Crystal & Space group & Case & Functional & Remark & Result \\
\hline
CaGa$_{4}$V$_{2}$ & I4/mmm & (101)-oriented surface, 4.0-Å-thick slab & PBEsol & - & specific surface energy 1.52 J m⁻² \\
Na2SrO2 & P-3m1 & (11-20) surface, 5.6 Å film & LDA & doubtful: it includes the strain energy of another functional's geometry & specific surface energy 1.15 J m⁻² \\
GeNSc$_{4}$Sn & Cmcm & - & HSE06 & - & electronic density of states near the Fermi level (within about 0.4 eV) 0.579 states/eV per atom \\
WReS$_4$ & Pmmn, orthorhombic & nanosheet, 3 monolayers & r2SCAN+rVV10 & - & electronic density of states near the Fermi level (within about 0.2 eV) 0.452 states/eV per atom \\